Calculated properties

An O atom (bonded to 3 Ga; 3.13 Å from the defect) at interstitial H (charge +1; as a hydroxyl; nearest metals Ga at 2.2 Å, Ga at 2.4 Å, Ga at 2.6 Å, Ga at 3.1 Å and Zn at 3.3 Å) in amorphous GaZnO_x (Ga/Zn = 2/1) was studied in r²SCAN (remark: such values missed their lab check; a learned potential made the glass), where its quadrupole coupling C_Q of ¹⁷O equals 5.15 MHz and its field-gradient asymmetry η equals 0.62.
Within r²SCAN with semicore states, an O atom (bonded to 1 In and 2 Ga at 1.83 to 2.34 Å) in amorphous InGaO_x (In/Ga = 1/5) (quenched sample no. 3, free of defects) (remark: such values missed their lab check; a learned potential made the glass) is found to have a quadrupole coupling C_Q of ¹⁷O of 5.70 MHz.
An O atom (bonded to 1 In, 1 Ga and 1 Zn; 3.18 Å from the defect) at an O vacancy holding two H (charge 0; as two H on metals; the missing O was bonded to 3 In and 1 Ga; nearest metals Ga at 1.9 Å, In at 2.3 Å, In at 2.4 Å, In at 2.8 Å and Zn at 3.3 Å) in low-density amorphous InGaZnO4 (5.53 g/cm³) was studied in r²SCAN (remark: such values missed their lab check; a learned potential made the glass; includes a lasting rearrangement of the glass), where its quadrupole coupling C_Q of ¹⁷O equals 4.11 MHz and its field-gradient asymmetry η equals 0.58.
An O atom (bonded to 1 In and 2 Ga; 3.90 Å from the defect) at interstitial H (charge -1; as H on metal; nearest metals Ga at 1.7 Å, In at 1.9 Å, In at 2.4 Å, Ga at 2.9 Å and Ga at 3.4 Å) in amorphous InGaO_x (In/Ga = 1/2) was studied in HSE06 on r²SCAN geometries (remark: such values missed their lab check; a learned potential made the glass; usually not the lowest form at this charge), where its quadrupole coupling C_Q of ¹⁷O equals 4.34 MHz.
An O atom (bonded to 3 In and 1 Zn; 2.92 Å from the defect) at an O vacancy holding one H (charge +1; as H on metal; the missing O was bonded to 3 In and 1 Zn; nearest metals Zn at 2.0 Å, In at 2.1 Å, In at 2.2 Å, In at 2.8 Å and In at 3.5 Å) in amorphous InZnO_x (In/Zn = 2/1) was studied in HSE06 on r²SCAN geometries (remark: such values missed their lab check; a learned potential made the glass), where its quadrupole coupling C_Q of ¹⁷O equals -1.91 MHz.
An O atom (bonded to 2 Ga and 2 Zn; 2.48 Å from the defect) at an O vacancy (charge 0; the missing O was bonded to 1 Ga and 2 Zn; nearest metals Ga at 1.5 Å, Zn at 1.8 Å, Zn at 2.1 Å, Ga at 2.8 Å and Ga at 3.3 Å) in amorphous Ga-Zn oxide (Ga:Zn = 1:1) was studied in HSE06 on r²SCAN geometries (remark: such values missed their lab check; a learned potential made the glass), where its quadrupole coupling C_Q of ¹⁷O equals 1.86 MHz.
Within r²SCAN, an O atom (bonded to 2 In and 1 Ga; 3.49 Å from the defect) at an O vacancy holding one H (charge -1; as H on metal; the missing O was bonded to 4 In; nearest metals In at 2.0 Å, In at 2.2 Å, In at 2.4 Å, In at 2.6 Å and Ga at 3.4 Å) in amorphous InGaO_x (In/Ga = 2/1) (remark: such values missed their lab check; a learned potential made the glass; it may ionize in a larger cell; metals trap two of the electrons, and in HSE06 such forms are almost never as stable as charge +1; includes a lasting rearrangement of the glass) is found to have a quadrupole coupling C_Q of ¹⁷O of 3.42 MHz and a field-gradient asymmetry η of 0.69.
Within LAK on r²SCAN geometries, an O atom (bonded to 2 Ga and 1 Zn; 2.94 Å from the defect) at an O vacancy holding one H (charge -1; as H on metal; the missing O was bonded to 3 Ga; nearest metals Ga at 1.8 Å, Ga at 1.8 Å, Ga at 1.9 Å, Zn at 3.6 Å and Ga at 3.6 Å) in amorphous GaZnO_x (Ga/Zn = 5/1) (remark: such values missed their lab check; a learned potential made the glass; metals trap two of the electrons) is found to have a quadrupole coupling C_Q of ¹⁷O of 5.20 MHz.
Within r²SCAN, an O atom (bonded to 4 Zn; 2.61 Å from the defect) at interstitial H (charge -1; as H on metal; nearest metals Zn at 1.6 Å, Zn at 2.0 Å, Zn at 2.7 Å, Zn at 2.9 Å and Zn at 3.0 Å) in amorphous Ga-Zn oxide (Ga:Zn = 1:2) (remark: such values missed their lab check; a learned potential made the glass; usually not the lowest form at this charge; includes a lasting rearrangement of the glass) is found to have a quadrupole coupling C_Q of ¹⁷O of 1.53 MHz and a field-gradient asymmetry η of 0.37.